Computed values

According to r²SCAN, a (001) slab of orthorhombic GaCaC3 (Pmmm, #47) (remark: perhaps lowered by a distortion) has a surface energy γ of 0.71 J/m².